First-principles data

| Crystal | Symmetry | System | Method | Remark | Result |
|---|---|---|---|---|---|
| triclinic Co4FePtNi12 | No. 2 | -2% uniaxial strain along [100] | GGA-PBEsol | - | longest distance from Ni to its first shell of neighbours 2.633 Å; mean transverse strain 0.610 % |
| CoPtNiSi3 | Pmm2 | -0.5% biaxial strain in the (100) plane | r²SCAN | - | longest distance from Ni to its first shell of neighbours 2.494 Å; strain normal to the (100) plane 0.836 % |
| Pt7Ni5 | Pmm2 | - | GGA-PBEsol | - | longest distance from Ni to its first shell of neighbours 2.809 Å |
| monoclinic Zr2PtNiSi4 | No. 6 | -1.5% biaxial strain in the (100) plane | r²SCAN | - | longest distance from Ni to its first shell of neighbours 2.505 Å; strain normal to the (100) plane 1.477 % |
| MnPt4CoNi3 | Imm2 | +1% biaxial strain in the (001) plane | GGA-PBEsol | - | longest distance from Ni to its first shell of neighbours 2.764 Å; strain normal to the (001) plane -0.811 % |
| orthorhombic Rh2Ni3 | No. 71 | +0.75% biaxial strain in the (001) plane | GGA-PBEsol | - | longest distance from Ni to its first shell of neighbours 2.621 Å; strain normal to the (001) plane -0.670 % |
| orthorhombic NbWRuNi5 | No. 25 | - | r²SCAN | - | longest distance from Ni to its first shell of neighbours 2.661 Å |
| MnNiV2O7 | C2 | -1.5% uniaxial strain along [001] | r²SCAN | not the ground state | longest distance from Ni to its first shell of neighbours 2.075 Å; mean transverse strain 0.634 % |
| RhCo2Ni8 | C2/m | -0.8% biaxial strain in the (010) plane | GGA-PBEsol | - | longest distance from Ni to its first shell of neighbours 2.525 Å; strain normal to the (010) plane 0.935 % |
| orthorhombic Zr3NiO | No. 63 | +0.5% uniaxial strain along [100] | r²SCAN | - | longest distance from Ni to its first shell of neighbours 2.662 Å; mean transverse strain -0.140 % |
| orthorhombic Co2Ni2Cu3 | No. 44 | at 4 GPa | GGA-PBEsol | - | longest distance from Ni to its first shell of neighbours 2.488 Å; change in volume -1.864 % |
| monoclinic Ni3Si4 | No. 12 | +1.2% biaxial strain in the (010) plane | r²SCAN | - | longest distance from Ni to its first shell of neighbours 2.515 Å; strain normal to the (010) plane -1.048 % |
| monoclinic nickel digermanide (NiGe2) | No. 12 | +3% uniaxial strain along [100] | r²SCAN | - | longest distance from Ni to its first shell of neighbours 2.607 Å; mean transverse strain -0.911 % |
| Ni3Al5 | C2/m | -1.5% biaxial strain in the (001) plane | r²SCAN | - | longest distance from Ni to its first shell of neighbours 2.829 Å; strain normal to the (001) plane 1.380 % |
| orthorhombic Ni5Ag3 | No. 69 | -1.2% uniaxial strain along [100] | r²SCAN | - | longest distance from Ni to its first shell of neighbours 2.881 Å; mean transverse strain 0.436 % |
| C10H24N2NiO6 | C2 | at 4 GPa | r2SCAN+rVV10 | - | longest distance from Ni to its first shell of neighbours 2.062 Å |
| monoclinic IrNi3Ge2Si2 | No. 6 | -1.2% uniaxial strain along [001] | r²SCAN | - | longest distance from Ni to its first shell of neighbours 2.829 Å; mean transverse strain 0.384 % |
| monoclinic Co4Ni3Cu | No. 10 | +2% uniaxial strain along [010] | GGA-PBEsol | - | longest distance from Ni to its first shell of neighbours 2.496 Å; mean transverse strain -0.558 % |
| monoclinic Co2Pt2Ni3 | No. 12 | +1.6% uniaxial strain along [010] | GGA-PBEsol | - | longest distance from Ni to its first shell of neighbours 2.610 Å; mean transverse strain -0.582 % |
| orthorhombic MnFePt2Ni4 | No. 25 | - | GGA-PBEsol | - | longest distance from Ni to its first shell of neighbours 2.664 Å |
| Co2Ni3Pd3 | P2/m | -1% uniaxial strain along [010] | GGA-PBEsol | - | longest distance from Ni to its first shell of neighbours 2.744 Å; mean transverse strain 0.315 % |
| monoclinic Co3NiAl2 | No. 8 | +1.6% biaxial strain in the (100) plane | r²SCAN | - | longest distance from Ni to its first shell of neighbours 2.711 Å; strain normal to the (100) plane -2.705 % |
| monoclinic MnNi2 | No. 11 | +3% uniaxial strain along [100] | GGA-PBEsol | - | longest distance from Ni to its first shell of neighbours 2.555 Å; mean transverse strain -0.808 % |
| Ni6Cu5Al | Immm | +2% uniaxial strain along [010] | r²SCAN | - | longest distance from Ni to its first shell of neighbours 2.513 Å; mean transverse strain -0.856 % |